formula & space group & case & method & remark & m_e* [m_e] \\
\hline
2H-tungsten disulfide & - & -1.5% biaxial strain in the (0001) plane & GFN1-xTB (tight binding) & - & 0.73 \\
BaGe6N8 & Imm2 & - & GGA-PBEsol & - & 0.77 \\
orthorhombic SrPbHf2O6 & Amm2, No. 38 & - & GGA-PBEsol & - & 0.74 \\
BiSbSTe2 & R3m & -1.2% biaxial strain in the (0001) plane & PBE+D3(BJ) & doubtful & 0.28 \\
rhombohedral Cd3SSe2 & R3, No. 146 & - & GLLB-SC & - & 0.12 \\
trigonal ordered Mg0.25Zn0.75O & P3m1, No. 156 & +1% biaxial strain in the (0001) plane & DFT-LDA & - & 0.19 \\
monoclinic ordered W0.25Mo0.75O3 & Pm, No. 6 & +1.8% shear strain between [100] and [001] & GGA-PBE & - & 0.88 \\
Ta3NbN4O4 & Cm & +1% biaxial strain in the (001) plane & r²SCAN & - & 1.26 \\
ordered In0.75Ga0.25S & - & two-dimensional crystal & PBE+D3 & - & 0.25 \\
cubic Na3OCl & Pm-3m, No. 221 & -1% biaxial strain in the (111) plane & DFT-LDA & - & 0.35 \\
anatase hafnia & - & - & vdW-DF & - & 0.63 \\
elpasolite Rb2KInF6 & - & - & r²SCAN & - & 0.56 \\
Pb2HfTiSe6 & Pmm2 & - & GGA-PBE & doubtful: the gap is so narrow that the bands may be inverted & 0.79 \\
tetragonal Sr3Ti2SnO9 & P4/mmm, No. 123 & -1.2% uniaxial strain along [100] & GGA-PBE & - & 0.64 \\
tetragonal CaSnCl4 & P4/nmm, No. 129 & at 3 GPa & rev-vdW-DF2 & - & 0.54 \\
wurtzite-derived magnesium germanium nitride & - & +2% uniaxial strain along [010] & GLLB-SC & - & 0.28 \\